First-principles data

formula & symmetry & system & theory & remark & energy of formation [eV per atom] \\
\hline
Al$_3$AgNi$_2$Y$_3$ & P-62m & - & SevenNet-0 (machine-learned potential) & - & -0.54 \\
Al$_2$MgSe$_2$Te$_2$ & C2 & - & DFT (r2SCAN) & - & -0.93 \\
GaIn$_3$TeSe$_3$ & Pm & Pm chemical order, 39% hetero-pairs & PET-OMAD-S+D3(BJ) (machine-learned potential) & - & -0.36 \\
SnHgCuAgTe$_4$ & I-4 & - & DFT-LDA & doubtful: it includes the strain energy of another functional's geometry & -0.09 \\